Simulation summary

Within rev-vdW-DF2, the band of the O-H stretch of hydrogen-bonded OH bonded to Si (one mode per cell) at the reacting site after the step O-Hf(OMe)3* → O-HfH(OMe)2* + H2C=O (earlier: Hf(OMe)4 monomer binds at O-H and loses OMe as MeOH) on α-cristobalite SiO2(101) with 4.9 single silanols per nm² (1.6 nm² cell) (remark: such values missed their lab check in r2SCAN+rVV10; the product may have lower forms) is found to have a harmonic wavenumber of 3122 cm-1.